Computed values

| Crystal | Symmetry | System | Theory | Work function Φ [eV] |
|---|---|---|---|---|
| monoclinic Ni2GeSi | P2_1/m, #11 | (111) surface plane, non-spin-polarized | r²SCAN | 4.66 |